Simulation summary

According to r2SCAN+rVV10, Sr2Ga2O5 in Pbam has a formation enthalpy of -2.60 eV/atom.

At the r2SCAN level, triclinic ScTi9N9 in P-1, No. 2 shows a formation enthalpy of -1.91 eV/atom.

At the r2SCAN level, BaSrZrSnO6 in F-43m shows a formation enthalpy of -3.04 eV/atom.

According to r2SCAN, tetragonal Zr6ZnGa in P4/mmm, No. 123 has a formation enthalpy of -0.24 eV/atom.

According to r2SCAN, CsWN2 in Fd-3m has a formation enthalpy of -0.61 eV/atom.

According to r2SCAN, hexagonal AlTaN2 in P63/mmc, No. 194 has a formation enthalpy of -1.38 eV/atom.

According to r2SCAN, rhombohedral UHfZr2N4 in R3m, No. 160 has a formation enthalpy of -1.86 eV/atom.

According to r2SCAN, hexagonal CoNb3S6 in P6322, No. 182 has a formation enthalpy of -1.20 eV/atom.

According to r2SCAN, chalcopyrite MgSnP2 has a formation enthalpy of -0.41 eV/atom.

According to r2SCAN+rVV10, Hf3Ni4As4 in Immm has a formation enthalpy of -0.75 eV/atom.

According to r2SCAN, wurtz-stannite AgCd2GaS4 has a formation enthalpy of -0.72 eV/atom.

According to r2SCAN+rVV10, tetragonal Ga4GeAs2Te in I-42m, No. 121 has a formation enthalpy of -0.32 eV/atom.